DFT results

low-density non-crystalline InGaZnO$_4$ (mass density 5.24 g/cm³), O atom (bonded to 2 In and 1 Zn; 2.81 Å from the defect) at an O vacancy (charge +2; the missing O was bonded to 3 In and 1 Zn; nearest metals In at 2.4 Å, In at 2.6 Å, Zn at 2.8 Å, In at 3.2 Å and Zn at 3.3 Å) | LAK on r2SCAN geometries (remark: such values missed their lab check; a learned potential made the glass; includes a lasting rearrangement of the glass) | C_Q(¹⁷O) 4.60 MHz